DFT results

CaIrO3-type magnesium metagermanate, vanadium-for-Ge substitution, on 1 of 6 sublattice sites | GGA-PBEsol | total magnetic moment per cell 1 Bohr magnetons | largest atomic spin magnetic moment 0.805 Bohr magnetons
geikielite (magnesium titanium trioxide) in R3̄, Pd-for-Mg substitution, on 1 of 8 sublattice sites | PBEsol+SOC | total magnetic moment per cell 1.989 Bohr magnetons | largest atomic spin magnetic moment 1.152 Bohr magnetons | magnitude of the largest atomic orbital magnetic moment 0.184 Bohr magnetons
LiSr4B3N6 in Im-3m, neutral N vacancy, 28-atom cell | GGA-PBEsol | total magnetic moment per cell 0.926 Bohr magnetons | largest atomic spin magnetic moment 0.069 Bohr magnetons
CoPtF6 in R-3, Ga substituting for Co, 1 in 4 | PBEsol+U (remark: doubtful: the moment doesn't fit the electron count, so bands are partly filled on this k-mesh) | total magnetic moment per cell 8.86 Bohr magnetons | largest atomic spin magnetic moment 2.764 Bohr magnetons
Rb₂UO₄ (rubidium monouranate) in I4/mmm, neutral U vacancy, simulation box of 35 atoms | GGA-PBEsol | total magnetic moment per cell 5.991 Bohr magnetons | largest atomic spin magnetic moment 0.843 Bohr magnetons
rocksalt titanium(III) nitride, Cr-for-Ti substitution, on 1 of 16 sublattice sites | GGA-PBEsol (remark: doubtful) | total magnetic moment per cell 2.362 Bohr magnetons
15R-carborundum in R3m, Cr-for-Si substitution (site 5 of 5), on 1 of 35 sublattice sites | DFT-LDA | total magnetic moment per cell 2 Bohr magnetons | largest atomic spin magnetic moment 1.805 Bohr magnetons
GeSiN₂O in Pmm2, S-for-N substitution (next to 1 Ge and 2 Si), on 1 of 16 sublattice sites | r²SCAN+D3(BJ)-ATM | total magnetic moment per cell 1 Bohr magnetons | largest atomic spin magnetic moment 0.152 Bohr magnetons
Ag₂HgGeS₂Se₂ in C2, Ga-for-Hg substitution, on 1 of 4 sublattice sites | r²SCAN+rVV10 (remark: doubtful) | total magnetic moment per cell 0.235 Bohr magnetons | largest atomic spin magnetic moment 0.024 Bohr magnetons
Mg₂Zn₅Te₇ in Imm2, neutral Zn vacancy (site 2 of 3), simulation box of 28 atoms | r²SCAN+rVV10 (remark: doubtful: the moment doesn't fit the electron count, so bands are partly filled on this k-mesh) | total magnetic moment per cell 1.631 Bohr magnetons | largest atomic spin magnetic moment 0.264 Bohr magnetons
triclinic CaGe₂O₅, As-for-Ge substitution (site 3 of 3), on 1 of 8 sublattice sites | GGA-PBEsol | total magnetic moment per cell 0.944 Bohr magnetons | largest atomic spin magnetic moment 0.222 Bohr magnetons
W₃MoSeTe₇ in P3m1, Bi-for-Te substitution (site 3 of 7), on 1 of 21 sublattice sites | DFT-LDA (remark: doubtful) | total magnetic moment per cell 0.114 Bohr magnetons | largest atomic spin magnetic moment 0.017 Bohr magnetons
rock-salt PbSe in Fm-3m, Pt substituting for Pb, 1 in 16 | RS-DDH (remark: doubtful) | total magnetic moment per cell 2 Bohr magnetons | largest atomic spin magnetic moment 0.855 Bohr magnetons
grattarolaite (Fe3PO7) in R3m, neutral P-on-Fe antisite, 33-atom cell | r²SCAN (remark: not the ground state) | total magnetic moment per cell 38 Bohr magnetons | largest atomic spin magnetic moment 4.128 Bohr magnetons
Rb2LiTiCl6 in P-3m1, neutral Rb interstitial, 30-atom cell | GGA-PBEsol | total magnetic moment per cell 4 Bohr magnetons | largest atomic spin magnetic moment 1.040 Bohr magnetons
Cd5ZnS3Se3 in P3m1, neutral Cd vacancy (site 2 of 5), 36-atom cell | r²SCAN (remark: doubtful: the moment doesn't fit the electron count, so bands are partly filled on this k-mesh) | total magnetic moment per cell 1.412 Bohr magnetons | largest atomic spin magnetic moment 0.237 Bohr magnetons
stannite-type Cu₂HgSiTe₄, Nb-for-Hg substitution, on 1 of 5 sublattice sites | r²SCANh (remark: doubtful: a missing or small moment may come from starting with too little spin, or none) | total magnetic moment per cell 1 Bohr magnetons | largest atomic spin magnetic moment 1.335 Bohr magnetons
CdIn2S2Se2 in C2, neutral Cd vacancy, 35-atom cell | GGA-PBEsol | total magnetic moment per cell 1.993 Bohr magnetons | largest atomic spin magnetic moment 0.336 Bohr magnetons
NaScP₂S₆ in Fdd2, Hf-for-Sc substitution, on 1 of 4 sublattice sites | DFT-LDA | total magnetic moment per cell 0.970 Bohr magnetons | largest atomic spin magnetic moment 0.403 Bohr magnetons
HfPt₂S₃Se₃ in P3m1, Br-for-S substitution (site 1 of 3), on 1 of 12 sublattice sites | OFR2 (remark: doubtful) | total magnetic moment per cell 0.988 Bohr magnetons | largest atomic spin magnetic moment 0.142 Bohr magnetons
LiZrCoGe in F4̄3m, neutral Co-on-Li antisite defect, simulation box of 32 atoms | r²SCAN | total magnetic moment per cell 2 Bohr magnetons | largest atomic spin magnetic moment 1.588 Bohr magnetons
Cu₃VSe₄ (copper vanadium selenide) in P4̄3m, neutral interstitial H atom, simulation box of 32 atoms | GGA-PBEsol | total magnetic moment per cell 1.003 Bohr magnetons | largest atomic spin magnetic moment 0.731 Bohr magnetons
Na₃Ca₂BiO₆ in Fddd, neutral Ca vacancy, simulation box of 24 atoms | r²SCAN | total magnetic moment per cell 2 Bohr magnetons | largest atomic spin magnetic moment 0.387 Bohr magnetons
TlSe-type InGaTe2 in I4/mcm, Nb substituting for Ga, 1 in 8 | r²SCAN+rVV10 (remark: doubtful: the moment doesn't fit the electron count, so bands are partly filled on this k-mesh) | total magnetic moment per cell 1.776 Bohr magnetons | largest atomic spin magnetic moment 1.361 Bohr magnetons
HfV2MoO6 in R3, Ti substituting for V (site 1 of 2), 1 in 8 | r²SCAN-L (remark: doubtful) | total magnetic moment per cell 7 Bohr magnetons | largest atomic spin magnetic moment 2.179 Bohr magnetons
Ba₂BiTaO₆ in C2/m, Nb-for-Bi substitution, on 1 of 4 sublattice sites | AM05 | total magnetic moment per cell 2 Bohr magnetons | largest atomic spin magnetic moment 1.288 Bohr magnetons
RbMnO₂ in P1̄, neutral Rb vacancy (7-fold site), simulation box of 24 atoms | LDA+U (remark: not the ground state) | total magnetic moment per cell 23 Bohr magnetons | largest atomic spin magnetic moment 3.787 Bohr magnetons
MnBi₂GeS₆ in R3, Sb-for-Bi substitution (site 1 of 2), on 1 of 6 sublattice sites | GGA-PBEsol (remark: not the ground state) | total magnetic moment per cell 9 Bohr magnetons | largest atomic spin magnetic moment 2.725 Bohr magnetons
SrIrCuO₅ in C2/c, neutral O vacancy (site 2 of 3), simulation box of 32 atoms | HSE (remark: doubtful) | total magnetic moment per cell 6 Bohr magnetons | largest atomic spin magnetic moment 1.540 Bohr magnetons
Sc₂S₃ (discandium trisulfide) in Fddd, Ru-for-Sc substitution (site 2 of 2), on 1 of 16 sublattice sites | GGA-PBEsol | total magnetic moment per cell 1 Bohr magnetons | largest atomic spin magnetic moment 0.607 Bohr magnetons
W₃MoSSe₇ in Pm, Bi-for-Se substitution (site 6 of 7), on 1 of 14 sublattice sites | MS1 | total magnetic moment per cell 0.925 Bohr magnetons | largest atomic spin magnetic moment 0.136 Bohr magnetons
CsBe₂I₅ in C2, neutral Cs vacancy, simulation box of 32 atoms | GGA-PBEsol (remark: doubtful: the moment doesn't fit the electron count, so bands are partly filled on this k-mesh) | total magnetic moment per cell 0.875 Bohr magnetons | largest atomic spin magnetic moment 0.057 Bohr magnetons